ordered Cd$_{0.125}$Hg$_{0.875}$S$_{0.625}$Se$_{0.375}$ (P3m1, no. 156) was studied in Stillinger-Weber (force field), where its volume equals 26.2 Å³ per atom.